DFT results

We ran r2SCAN meta-GGA on Cr1 Nb6 O4 (#107) and found that its calculated band gap is 0.00 eV.
When LaIrO3 (Pnma) is calculated with HSE06 hybrid DFT, the calculated band gap is 2.34 eV.
When N1 Re1 (#164) is calculated with HSE06 hybrid DFT, the calculated band gap is 0.00 eV.
When Fe3 Ir1 O6 (#206) is calculated with r2SCAN+U, the calculated band gap is 0.93 eV.
When H1 Li1 (#216) is calculated with HSE06 hybrid DFT, the calculated band gap is 5.25 eV.
When S (#154) is calculated with HSE06 hybrid DFT, the calculated band gap is 3.01 eV. When S (orthorhombic, Fddd) is measured, the band gap is 2.6 eV.
We ran r2SCAN meta-GGA on Ir2 Pt1 Ru1 W1 (#129) and found that its calculated band gap is 0.00 eV.
We ran an optimally tuned hybrid with spin-orbit coupling on Sb2Si3S6 (P-1) and found that its calculated band gap is 1.66 eV.
We ran GW (G0W0@r2SCAN) on Ba1 F12 V2 (#166) and found that its calculated band gap is 6.74 eV.
We ran r2SCAN meta-GGA on Fe1 O4 Ru1 (#30) and found that its calculated band gap is 0.19 eV.
We ran r2SCAN meta-GGA on Ga1 Ti4 V1 (#11) and found that its calculated band gap is 0.00 eV.
When Pt1 Se2 Sr1 (#12) is calculated with r2SCAN meta-GGA, the calculated band gap is 0.48 eV.
We ran r2SCAN meta-GGA on Al3 B1 Sr1 (#38) and found that its calculated band gap is 0.00 eV.
When O1 Se1 Zr1 (#129) is calculated with HSE06 hybrid DFT, the calculated band gap is 1.99 eV.
We ran HSE06 hybrid DFT on Bi2 O7 Se1 (#4) and found that its calculated band gap is 1.66 eV.
When chalcopyrite CdGeAs2 is calculated with HSE06 hybrid DFT, the calculated band gap is 0.52 eV. In the lab, it shows a band gap of 0.53 eV (0 K).
We ran r2SCAN+U on Al1 La1 Mn1 O4 (#29) and found that its calculated band gap is 3.59 eV.
When Gd2Ni2O5 (Pbam) is calculated with r2SCAN+U, the calculated band gap is 2.40 eV.
When BaCaSn (Pnma) is calculated with HSE06 with spin-orbit coupling, the calculated band gap is 0.57 eV.
When C1 O3 Sr1 (#63) is calculated with HSE06 hybrid DFT, the calculated band gap is 5.49 eV.
We ran r2SCAN+rVV10 on Co1 F1 P1 Zn1 (#62) and found that its calculated band gap is 0.00 eV.
When Hf1 Mn3 Si1 Ti1 (#186) is calculated with r2SCAN meta-GGA, the calculated band gap is 0.00 eV.
When Ge1 Ta4 (#139) is calculated with r2SCAN meta-GGA, the calculated band gap is 0.00 eV.
When Zr4TaNbN6 (P-6m2) is calculated with r2SCAN meta-GGA, the calculated band gap is 0.00 eV.